4H-tin disulfide, carriers: electrons, per-atom: 0.05
functional: DFT-r2SCAN
superconducting critical temperature T$_{c}$ with 0.05 added electrons per atom in r2SCAN: 8.9 K
superconducting critical temperature T$_{c}$ at an electron doping of 0.05 per atom (anisotropic theory, r2SCAN): 8.8 K
r2SCAN electron-phonon coupling constant λ at a doping of 0.05 electrons per atom: 0.73
α²F-weighted log-average phonon energy from r2SCAN with 0.05 excess electrons per atom: 20.5 meV